First-principles data

crystal & symmetry & system & method & remark & axial ⁹¹Zr hyperfine coupling b (A∥ = a + 2b) [MHz] \\
\hline
monoclinic ZrO$_{2}$ & P2$_{1}$/c & germanium at the zirconium position, charge +1, spin 1/2, about C1 symmetry, nucleus: Zr with 7 O at 2.03 to 2.22 Å, 2.21 Å from the atom with the most spin & DD-PBE0 on HSE06 geometries & the isotropic part lacks core polarization & -0.53 \\